Calculated properties

| Crystal | Space group | Functional | Remark | Formation energy from the elements [eV/atom] |
|---|---|---|---|---|
| ZrNbN (zirconium niobium nitride) | #129 | vdW-DF-cx | - | -1.42 |
| intermetallic PtAg6 | #139 | DFT-HSE06 | doubtful: it includes the strain energy of another functional's geometry | 0.01 |